Calculated properties

At the HSE06 (relaxed in HSE06) level, O at an interstitial site in amorphous Ga-Zn oxide (Ga:Zn = 1:2 at. ratio) (at a site where it rests at charge 0 as a peroxide ion, with O bonded to Zn at 1.96 Å, Ga at 1.98 Å, and O bonded to Ga at 1.89 Å, Zn at 2.08 Å, Fermi level at the conduction band minimum, against ½O2) (remark: a learned potential made the glass; not checked against measurements, and a related check on crystals missed; one site in one model) shows a formation energy of the defect in the 0 charge state of 1.15 eV, a formation energy of the defect in the -1 charge state of -0.55 eV and a formation energy of the defect in the -2 charge state of -2.17 eV. At the DFT (r2SCAN) level, hydrogen at an interstitial site near the junction of orthorhombic-phase Hf₀.₅Zr₀.₅O₂(100) and amorphous Al₂O₃ (6.4 Å into the orthorhombic Hf0.5Zr0.5O2 from interface 1, bonded to 1 O at charge +1, bonded to 1 Hf + 2 Zr at charge -1, Fermi level at the VBM of orthorhombic Hf0.5Zr0.5O2, against H2 molecules) (remark: one site in one model; not checked against measurements) shows a formation energy, charge state +1 of -1.81 eV and a formation energy, charge state -1 of 4.34 eV. At the r2SCAN+rVV10//rev-vdW-DF2 level, Rh(CH2CHCH2) adsorbed on Si-terminated MnP-type RhSi(011) (axes b < a < c) precovered with 15.2 Si per nm² (1.58 nm² cell) (remark: the same calculation in rev-vdW-DF2 missed its lab check on clean surfaces) shows an energy of formation from Rh(s), CH₄(g) and H₂(g) of 1.44 eV and an adsorption energy penalty vs. the clean surface (positive = weaker binding) of -0.85 eV. At the rev-vdW-DF2 level, Ru(tmm)(CO) adsorbed on Al/Ru-terminated RuAl(110) (tmm: trimethylenemethane) (remark: this method missed its lab check) shows a formation energy relative to Ru(s), CH₄(g), H₂O(g) and H₂(g) of 4.57 eV.